m-ZrO<sub>2</sub>, carbon in an interstitial position (C<sub>i</sub>), net spin 0 μB at charge 0 and 1 μB at charge -1, in a metastable form at charge 0 by DD-r2SCAN + one-dimensional multiphonon theory with HSE06 coupling (remark: one charge is never the lowest (negative U); a lower electronic state was found; the host also self-traps holes; from an extrapolated curve; other routes probably dominate; depends on where the coupling is taken; such values missed their lab check badly, and real capture can be far faster) → direct non-radiative multiphonon capture cross-section for holes at 300 K, defect initially in charge state -1 1.3e-23 cm²
4H-SiC, magnesium-for-silicon substitution paired with a germanium-for-silicon substitution (Mg<sub>Si</sub>–Ge<sub>Si</sub>), on the hexagonal site of Si and the quasi-cubic site of Si, net spin 1 μB at charge -1 and 0 μB at charge -2 by HISS + one-dimensional multiphonon theory with HSE06 coupling (remark: the pair isn't bound at some charges; from an extrapolated curve; other routes probably dominate; such values missed their lab check badly, and real capture can be far faster) → direct non-radiative multiphonon capture cross-section for holes at 300 K, defect initially in charge state -2 9.2e-17 cm²
α-Al<sub>2</sub>O<sub>3</sub> (R-3c, No. 167), germanium-for-aluminum substitution (Ge<sub>Al</sub>), net spin 1 μB at charge -2 and 0 μB at charge -3 by DD-r2SCAN + one-dimensional multiphonon theory with HSE06 coupling (remark: one charge is never the lowest (negative U); one vibration describes it poorly; depends on where the coupling is taken; such values missed their lab check badly, and real capture can be far faster) → direct MPE electron capture cross section at 300 K (initial charge -2) 4.1e-19 cm²
zinc-blende InP (F-43m, No. 216), native phosphorus interstitial (P<sub>i</sub>), net spin 0 μB at charge +3 and 1 μB at charge +2 by DD-r2SCAN + one-dimensional multiphonon theory with HSE06 coupling (remark: one charge is never the lowest (negative U); one vibration describes it poorly; from an extrapolated curve; other routes probably dominate; depends on where the coupling is taken; such values missed their lab check badly, and real capture can be far faster) → direct MPE electron capture cross section at 300 K (initial charge +3) 1.3e-17 cm²
diamond cubic Si (Fd-3m), As on Si's site next to Te on Si's site, net spin 1 μB at charge +2 and 0 μB at charge +1 by HISS + one-dimensional multiphonon theory with HSE06 coupling (remark: it has rearranged away from the named sites; the pair isn't bound at some charges; one vibration describes it poorly; such values missed their lab check badly, and real capture can be far faster) → direct non-radiative multiphonon capture cross-section for holes at 300 K, defect initially in charge state +1 9.7e-17 cm²
cubic Y2O3 (Ia-3), F on O's site, net spin 0 μB at charge +1 and 1 μB at charge 0 by HSE06 + one-dimensional multiphonon theory (remark: from an extrapolated curve; near or past the s-wave limit, so it only shows fast capture; such values missed their lab check badly, and real capture can be far faster) → direct MPE electron capture cross section at 300 K (initial charge +1) 3e-14 cm², direct MPE electron capture cross section at 450 K (initial charge +1) 4.4e-14 cm², C<sub>n</sub> (300 K, direct multiphonon capture, defect charge q = +1 before capture) 4.9e-07 cm³/s, local Arrhenius activation energy of the electron-capture cross-section σ<sub>n</sub> at about 300 K, trap charge +1 before capture 0.03 eV
beta-Si<sub>3</sub>N<sub>4</sub> (P6<sub>3</sub>/m, No. 176), hydrogen in an interstitial position paired with an aluminum-for-silicon substitution (H<sub>i</sub>–Al<sub>Si</sub>), net spin 1 μB at charge -1 and 0 μB at charge -2 by HSE06 + one-dimensional multiphonon theory (remark: one charge is never the lowest (negative U); it has rearranged away from the named sites; the pair isn't bound at some charges; one vibration describes it poorly; depends on where the coupling is taken; such values missed their lab check badly, and real capture can be far faster) → direct MPE electron capture cross section at 300 K (initial charge -1) 8.8e-20 cm², direct MPE electron capture cross section at 150 K (initial charge -1) 1.1e-20 cm², direct MPE electron capture cross section at 450 K (initial charge -1) 2.9e-19 cm², C<sub>n</sub> (300 K, direct multiphonon capture, defect charge q = -1 before capture) 1.2e-12 cm³/s, local Arrhenius activation energy of the electron-capture cross-section σ<sub>n</sub> at about 300 K, trap charge -1 before capture 0.08 eV
baddeleyite-type HfO<sub>2</sub>, fluorine in an interstitial position paired with a calcium-for-hafnium substitution (F<sub>i</sub>–Ca<sub>Hf</sub>), net spin 1 μB at charge -2 and 0 μB at charge -3, in a metastable form at charge -2 by HISS + one-dimensional multiphonon theory with HSE06 coupling (remark: one charge is never the lowest (negative U); the host also self-traps holes; from an extrapolated curve; near or past the s-wave limit, so it only shows fast capture; such values missed their lab check badly, and real capture can be far faster) → direct non-radiative multiphonon capture cross-section for holes at 300 K, defect initially in charge state -3 3.3e-14 cm²
α-quartz SiO2 (P3221), P on Si's site next to interstitial O, net spin 0 μB at charge +1 and 1 μB at charge 0, in a metastable form at charge 0 by r2SCAN + one-dimensional multiphonon theory with HSE06 coupling (remark: one vibration describes it poorly; such values missed their lab check badly, and real capture can be far faster) → direct non-radiative multiphonon capture cross-section for holes at 300 K, defect initially in charge state 0 1.2e-18 cm²
wurtzite GaN, nitrogen vacancy paired with an iron-for-gallium substitution (V<sub>N</sub>–Fe<sub>Ga</sub>), net spin 5 μB at charge +1 and 4 μB at charge 0 by HSE06 + one-dimensional multiphonon theory (remark: other routes probably dominate; such values missed their lab check badly, and real capture can be far faster) → direct non-radiative multiphonon capture cross-section for holes at 300 K, defect initially in charge state 0 1.7e-21 cm², direct non-radiative multiphonon capture cross-section for holes at 150 K, defect initially in charge state 0 4.2e-22 cm², direct non-radiative multiphonon capture cross-section for holes at 450 K, defect initially in charge state 0 7.5e-21 cm², C<sub>p</sub> (300 K, direct multiphonon capture, defect charge q = 0 before capture) 1.7e-14 cm³/s, activation energy of the hole capture cross section near 300 K for charge state 0 0.08 eV
HfZrO<sub>4</sub> (Pc, No. 7), germanium-for-hafnium substitution (Ge<sub>Hf</sub>), net spin 1 μB at charge -1 and 0 μB at charge -2 by r2SCAN + one-dimensional multiphonon theory with HSE06 coupling (remark: one charge is never the lowest (negative U); the host also self-traps holes; other routes probably dominate; such values missed their lab check badly, and real capture can be far faster) → direct non-radiative multiphonon capture cross-section for holes at 300 K, defect initially in charge state -2 6.9e-21 cm²
BN (F-43m), Mn on B's site, net spin 4 μB at charge 0 and 5 μB at charge -1 by r2SCAN + one-dimensional multiphonon theory with HSE06 coupling (remark: other routes probably dominate; such values missed their lab check badly, and real capture can be far faster) → direct MPE electron capture cross section at 300 K (initial charge 0) 1.3e-21 cm²
wurtzite ZnO (P63mc), In on Zn's site next to a vacancy of O, net spin 0 μB at charge +3 and 1 μB at charge +2, in a metastable form at charge +2 by HSE06 + one-dimensional multiphonon theory (remark: one charge is never the lowest (negative U); the pair isn't bound at some charges; one vibration describes it poorly; other routes probably dominate; the repulsion is overstated; such values missed their lab check badly, and real capture can be far faster) → direct non-radiative multiphonon capture cross-section for holes at 300 K, defect initially in charge state +2 3.8e-24 cm², direct non-radiative multiphonon capture cross-section for holes at 450 K, defect initially in charge state +2 3.8e-23 cm², C<sub>p</sub> (300 K, direct multiphonon capture, defect charge q = +2 before capture) 3.4e-17 cm³/s, activation energy of the hole capture cross section near 300 K for charge state +2 0.16 eV
tetragonal ZrSiO<sub>4</sub> (I4<sub>1</sub>/amd, No. 141), phosphorus-for-silicon substitution (P<sub>Si</sub>), net spin 1 μB at charge -2 and 0 μB at charge -3, in a metastable form at charge -3 by DD-r2SCAN + one-dimensional multiphonon theory with HSE06 coupling (remark: one charge is never the lowest (negative U); a lower electronic state was found; the repulsion is overstated; such values missed their lab check badly, and real capture can be far faster) → direct MPE electron capture cross section at 300 K (initial charge -2) 2.1e-23 cm²
rutile (TiO<sub>2</sub>), gallium-for-titanium substitution (Ga<sub>Ti</sub>), net spin 2 μB at charge +1 and 1 μB at charge 0 by HISS + one-dimensional multiphonon theory with HSE06 coupling (remark: depends on the cell's size; from an extrapolated curve; other routes probably dominate; such values missed their lab check badly, and real capture can be far faster) → direct MPE electron capture cross section at 300 K (initial charge +1) 2.6e-24 cm²
wurtzite AlN (P6<sub>3</sub>mc, No. 186), vanadium-for-aluminum substitution, net spin 2 μB at charge 0 and 3 μB at charge -1 by HSE06 + one-dimensional multiphonon theory (remark: from an extrapolated curve; other routes probably dominate; such values missed their lab check badly, and real capture can be far faster) → direct MPE electron capture cross section at 300 K (initial charge 0) 3.1e-18 cm², direct MPE electron capture cross section at 150 K (initial charge 0) 4.4e-18 cm², direct MPE electron capture cross section at 450 K (initial charge 0) 2.5e-18 cm², C<sub>n</sub> (300 K, direct multiphonon capture, defect charge q = 0 before capture) 6.6e-11 cm³/s, local Arrhenius activation energy of the electron-capture cross-section σ<sub>n</sub> at about 300 K, trap charge 0 before capture -0.01 eV